At the DFT-r2SCAN level, K$_3$PbHF$_8$ [C2/c] shows a mean atoms-in-molecules (AIM) basin volume for K of 19.6 Å3, a mean atoms-in-molecules (AIM) basin volume for Pb of 13.0 Å3, a mean atoms-in-molecules (AIM) basin volume for H of 0.9 Å3 and a mean atoms-in-molecules (AIM) basin volume for F of 17.5 Å3.
According to DFT-HSE06, the potassium thallium tin bromide KTl$_2$Sn$_2$Br$_7$ [Imm2] has a computed electronic band gap of 2.26 eV.